orthorhombic FeP2 (101)/trigonal La2O2S (01-11) interface
functional: r2SCAN+rVV10
work of separation: 1.02 J/m²
shortest distance across: 1.67 Å
interface dipole: 1.70 eV

cubic SiGe (110)/rhombohedral InF3 (01-12) interface
functional: r2SCAN+rVV10
work of separation: 1.28 J/m²
shortest distance across: 1.68 Å
interface dipole: -0.0267 eV

orthorhombic ZnAs (010)/cubic Si (100) interface, coincidence cell 2
functional: r2SCAN+rVV10
work of separation: 1.42 J/m²
shortest distance across: 2.28 Å
interface dipole: -0.443 eV

tetragonal CoPt (101)/cubic PbTe (111) interface
functional: r2SCAN+rVV10
remark: this method failed a lab check: work of separation
work of separation: 1.29 J/m²

interface between Ta (110) and LiTaO3 (10−10) (lithium niobate type)
functional: r2SCAN+rVV10
remark: this method failed a lab check: a work of adhesion's change between two substrates
work of separation: 2.23 J/m²
work of adhesion (at most twice the metal's surface energy): 2.23 J/m²
contact angle: 103 degrees

monoclinic In6S7 (001)/hexagonal BeO (10-10) interface
functional: r2SCAN+rVV10
work of separation: 0.566 J/m²
shortest distance across: 2.26 Å
interface dipole: -0.176 eV

tetragonal ZnSnP2 (110)/cubic perovskite RbCaF3 (110) interface
functional: r2SCAN+rVV10
work of separation: 0.795 J/m²
shortest distance across: 2.04 Å
interface dipole: 1.22 eV

orthorhombic Sr3As4 (110)/L-Mg2NF (001) interface
functional: r2SCAN+rVV10
work of separation: 0.688 J/m²
shortest distance across: 2.67 Å
interface dipole: 0.159 eV

cubic BaZrO3 (110)/cubic PbF2 (110) interface
functional: r2SCAN+rVV10
work of separation: 1.57 J/m²
shortest distance across: 2.17 Å
interface dipole: 0.422 eV

Fdd2 Sr3P4(110) on I-42d CuInS2(110)
functional: r2SCAN+rVV10
work of separation: 1.02 J/m²
shortest distance across: 2.32 Å
interface dipole: -1.59 eV

AcAgP2Se6 homobilayer
functional: r2SCAN+rVV10
remark: this method failed a lab check: work of separation
work of separation: 0.270 J/m²

Fm-3m Al(100) on Pnma SrZrO3(010)
functional: r2SCAN+rVV10
remark: this method failed a lab check: work of separation
work of separation: 1.31 J/m²